VB2, (10-11) film, about 8 Å thick
functional: rVV10
electronic DOS in a window of about ±0.2 eV centered on the Fermi energy: 0.380 states/eV per atom

NiRuSc2 (110) surface (Fm-3m, no. 225), d_slab = 8.9 Å
functional: HISS
electronic DOS in a window of about ±0.2 eV centered on the Fermi energy: 0.486 states/eV per atom

Fe2YBSi (100) surface (I4mm, no. 107), d_slab = 3.7 Å
functional: DFT (PBEsol)
electronic DOS in a window of about ±0.2 eV centered on the Fermi energy: 0.996 states/eV per atom
maximum atom-resolved spin moment: 1.871 μB

Ir3PtAl4 (P4/mmm)
functional: DFT-LDA
electronic DOS in a window of about ±0.2 eV centered on the Fermi energy: 0.195 states/eV per atom

LaPdGe2Si (I4mm), (100) surface, 6.7 Å film
functional: DFT (r2SCAN)
electronic DOS in a window of about ±0.2 eV centered on the Fermi energy: 0.574 states/eV per atom

Ga2IrO6 (001) surface (Pnnm, no. 58), d_slab = 12.5 Å
functional: DFT (PBEsol)
electronic DOS in a window of about ±0.2 eV centered on the Fermi energy: 0.515 states/eV per atom

CoSeS (001) surface (P2_13, no. 198), d_slab = 8.3 Å
functional: vdW-DF-cx
electronic DOS in a window of about ±0.2 eV centered on the Fermi energy: 0.602 states/eV per atom

Y2Pd2Cu3 (C2/m), (100) surface, 4.4 Å film
functional: DFT-LDA
electronic DOS in a window of about ±0.2 eV centered on the Fermi energy: 0.451 states/eV per atom

RuNi8 (I4/mmm), (100) surface, 11.2 Å film
functional: DFT (PBEsol)
electronic DOS in a window of about ±0.2 eV centered on the Fermi energy: 1.679 states/eV per atom
spin polarisation of the electronic states near the Fermi level: -34.96 %
maximum atom-resolved spin moment: 0.816 μB

Ni5Co4 (100) surface (I4/mmm, no. 139), d_slab = 14.7 Å
functional: DFT-LDA
electronic DOS in a window of about ±0.2 eV centered on the Fermi energy: 1.205 states/eV per atom
spin polarisation of the electronic states near the Fermi level: -69.47 %
maximum atom-resolved spin moment: 1.865 μB

HfTiC2 (Pmmn), (100) surface, 9.5 Å film
functional: r2SCAN+rVV10
electronic DOS in a window of about ±0.2 eV centered on the Fermi energy: 0.302 states/eV per atom

AuPtNb (001) surface (Cmcm, no. 63), d_slab = 11.6 Å
functional: optB88-vdW
electronic DOS in a window of about ±0.2 eV centered on the Fermi energy: 0.891 states/eV per atom

SnInCu2Pd2 (100) surface (I4mm, no. 107), d_slab = 5.6 Å
functional: BEEF-vdW
electronic DOS in a window of about ±0.2 eV centered on the Fermi energy: 0.378 states/eV per atom

Ni2CoTe2 (010) surface (Ibam, no. 72), d_slab = 10.4 Å
functional: DFT (r2SCAN)
electronic DOS in a window of about ±0.2 eV centered on the Fermi energy: 0.688 states/eV per atom

NiIrSe4 (C2/m, no. 12)
functional: rVV10
electronic DOS in a window of about ±0.2 eV centered on the Fermi energy: 0.473 states/eV per atom
polycrystalline shear modulus in the Voigt-Reuss-Hill approximation: 27.25 GPa
E_Hill: 71.23 GPa
Voigt-Reuss-Hill Poisson ratio ν_VRH: 0.307

Ni2RhTe6 (10-10) surface (P-31m, no. 162), d_slab = 17.5 Å
functional: r2SCAN+rVV10
electronic DOS in a window of about ±0.2 eV centered on the Fermi energy: 0.483 states/eV per atom